With r²SCAN+rVV10, we obtain for osmium-189 Mössbauer spectra of triclinic La10Os2Br15 [P-1] an Os IS (vs. 189Ir source) of -3.23 mm/s.
Calculations on cubic ScGa [Pm-3m] with DFT-r2SCAN yield a bare Drude plasma energy of 3.81 eV, an energy of the lowest plasmon mode of 14.36 eV, a quasi-static Q_LSPR (−ε_1/ε_2) at 633 nm of 0.05, a fraction of incident sunlight absorbed by an opaque specimen of 42 %, a T_lum (film thickness 10 nm) of 18 % and an average interband ε₂ between 800 and 2500 nm of 28.
With DFT-HSE06, we obtain for Péligot's salt (KCrO3Cl) a calculated direct gap E_g^dir of 4.35 eV and a bandgap calculated with spin–orbit coupling (SOC) of 4.35 eV.
Calculations on rhombohedral MgWF6 [R-3] with r²SCAN+U yield a K/G of 1.29, a longitudinal acoustic velocity of 2.97 km s⁻¹, a transverse elastic wave velocity v_t of 1.83 km s⁻¹, an average sound velocity of 2.02 km s⁻¹, a Debye temperature (Θ_D) of 253 K and a κ_L,min of 0.65 W/m·K.